First-principles data

r²SCAN+rVV10 run on NH2 adsorbed on θ-TaN(0001) whose next N layer is fully replaced by NH, molecular adsorption, coverage 1.12 nm⁻² (remark: the program warned about an electronic state; an idealized termination; at best metastable, as a reacted form is lower in r2SCAN+rVV10; a bond of the surface opens) finished: minimum N–N bond length, adsorbate to surface = 1.42 angstrom, min. d(H···N), H-bond with surface N-H as the donor = 2.03 angstrom, largest N-H bond length change upon adsorption = -0.006 angstrom